- Zr-Nb-Co compound ZrNbCo4 (F-43m), (210) slab: DFT-r2SCAN work function 4.0 eV